DFT results

With PBE, we obtain for the (0001) face of AgCu3O2 (R-3m, No. 166) (6.1 Å thick film) a surface energy σ of 0.17 J/m2.

Calculations on the (110) face of InN (F-43m, No. 216) (12.5 Å thick film) with PBE yield a surface energy σ of 1.27 J/m2.

With PBE, we obtain for the (100) face of alpha-WO3 (P4/ncc, No. 130) (5.3 Å thick film) (remark: doubtful: it includes the strain energy of another functional's geometry) a surface energy σ of 0.76 J/m2.

With r2SCAN, we obtain for the (001) face of FeSi-type RuSi (7.1 Å thick film) a surface energy σ of 2.32 J/m2.

With PBEsol, we obtain for the (010) face of MnP-type PtSi (7.2 Å thick film) a surface energy σ of 1.71 J/m2.

With RPBE, we obtain for the (11-20) face of WC-type VN (5.5 Å thick film) (remark: doubtful: it includes the strain energy of another functional's geometry) a surface energy σ of 2.93 J/m2.

With PBE, we obtain for the (11-20) face of ordered Cd0.4Zn0.6S0.8Se0.2 (R3m, No. 160) (4.0 Å thick film) a surface energy σ of 0.24 J/m2.

Calculations on the (100) face of TiW2 (C2/m, No. 12) (7.8 Å thick film) with r2SCAN (remark: doubtful: it includes the strain energy of another functional's geometry) yield a surface energy σ of 3.13 J/m2.

With r2SCAN, we obtain for the (11-20) face of HfNbCN (R3m, No. 160) (9.6 Å thick film) (remark: doubtful: it includes the strain energy of another functional's geometry) a surface energy σ of 2.96 J/m2.

Calculations on the (0001) surface of rhombohedral Bi (R-3m) (15.3 Å film) with PET-MAD-S 1.6 (machine-learned potential) yield a surface energy σ of 0.17 J/m2. Experiment gives Bi (phase not stated) a mean surface energy of 0.501 J/m² (509 to 518 K).

With PBEsol, we obtain for the (100) surface of KLaTiO4 (P4/nmm) (9.5 Å film) a surface energy σ of 0.87 J/m2.

With PET-OMAD-S (machine-learned potential), we obtain for the (010) face of ordered Sn0.5Si2Ge1.5C (Cm, No. 8) (7.3 Å thick film) a surface energy σ of 1.19 J/m2.

With PBEsol, we obtain for the (100) face of YPt2Si2 (P4/nmm, No. 129) (4.2 Å thick film) (remark: doubtful: it includes the strain energy of another functional's geometry) a surface energy σ of 1.57 J/m2.

Calculations on the (100) face of CoNiCu (I4mm, No. 107) (3.7 Å thick film) with r2SCAN (remark: doubtful: it includes the strain energy of another functional's geometry) yield a surface energy σ of 2.34 J/m2.

With LDA, we obtain for the (001) face of B1 CdS (10.8 Å thick film) a surface energy σ of 0.47 J/m2.

With MACE-MPA-0 (machine-learned potential), we obtain for the (100) face of Fe4Co (C2/m, No. 12) (17.1 Å thick film) a surface energy σ of 2.83 J/m2.

Calculations on the (001) face of Hf2NbN3 (Immm, No. 71) (19.0 Å thick film) with SevenNet-l3i5 (machine-learned potential) yield a surface energy σ of 2.25 J/m2.

With LDA, we obtain for the (010) face of ordered Sb2Te1.5Se1.5 (Cm, No. 8) (4.1 Å thick film) a surface energy σ of 0.32 J/m2.

Calculations on the (100) face of Ag3Sb (Pmmn, No. 59) (7.4 Å thick film) with PBEsol+D3 (remark: doubtful: it includes the strain energy of another functional's geometry) yield a surface energy σ of 1.12 J/m2.

Calculations on the (010) face of Ge2BiSbTe5 (Cm, No. 8) (9.1 Å thick film) with WC (remark: doubtful: it includes the strain energy of another functional's geometry) yield a surface energy σ of 0.29 J/m2.

With PET-OMat-S (machine-learned potential), we obtain for the (101) surface of KNi2S2 (I4/mmm) (11.0 Å film) a surface energy σ of 0.23 J/m2.

With r2SCAN, we obtain for the (100) face of IrCoSi2 (P21, No. 4) (9.2 Å thick film) a surface energy σ of 2.30 J/m2.

With PBE, we obtain for the (100) face of orthorhombic MgSiN2 (13.3 Å thick film) a surface energy σ of 1.85 J/m2.

Calculations on the (110) face of B1 PbS (6.4 Å thick film) with PET-OMat-S (machine-learned potential) yield a surface energy σ of 0.58 J/m2.

Calculations on the (100) face of Mn2Sb (P4/nmm, No. 129) (3.9 Å thick film) with PBEsol (remark: not the ground state) yield a surface energy σ of 1.30 J/m2.

With RPBE, we obtain for the (110) face of AlAs (6.0 Å thick film) (remark: doubtful: it includes the strain energy of another functional's geometry) a surface energy σ of 0.65 J/m2.

With PBEsol, we obtain for the (100) face of Co2NiSi6 (I4/mmm, No. 139) (7.6 Å thick film) (remark: doubtful: it includes the strain energy of another functional's geometry) a surface energy σ of 1.90 J/m2.

With PBEsol, we obtain for the (010) face of NbSb2 (C2/m, No. 12) (5.4 Å thick film) a surface energy σ of 1.41 J/m2.

Calculations on the (100) face of VCoSi (Pnma, No. 62) (6.0 Å thick film) with PBE yield a surface energy σ of 3.06 J/m2.

Calculations on the (001) face of FeSi-type RuGe (7.2 Å thick film) with LAK (remark: doubtful: it includes the strain energy of another functional's geometry) yield a surface energy σ of 1.48 J/m2.

Calculations on the (11-20) face of Ca2SbCl (P3m1, No. 156) (4.6 Å thick film) with PBEsol yield a surface energy σ of 0.45 J/m2.

With PBEsol, we obtain for the (11-20) face of Al3PAs2 (P3m1, No. 156) (9.9 Å thick film) a surface energy σ of 0.86 J/m2.